When AgTlSTe (space group I2₁2₁2₁, orthorhombic) is calculated with MACE-MPA-0 (machine-learned potential), the lowest zone-centre optic mode frequency (negative when imaginary) is 32.93 cm⁻¹.

When Rb₂SiP₂ (space group Ibam, orthorhombic) is calculated with r²SCAN, the lowest zone-centre optic mode frequency (negative when imaginary) is 56.01 cm⁻¹, the average high-frequency dielectric constant is 4.928 and the isotropically averaged refractive index n(λ → ∞) is 2.220.

We ran HSE on CaNbOsGa (space group F4̄3m, cubic) and found that its calculated E_g^dir is 1.447 eV.

We ran r²SCAN on CsSnTe₂S (space group P1, triclinic) (remark: doubtful: the cell and its end members may not have kept one structure) and found that its enthalpy of mixing ΔH_mix from the P1̄ end members CsSnS₃ and CsSnTe₃ is 13.43 meV per atom.